r2SCAN+D3(BJ) predicts that O8 W1 Zr3 [P-4m2] has a density of electronic states g(E) within roughly 0.4 eV on either side of the Fermi level of 0.284 states/eV per atom.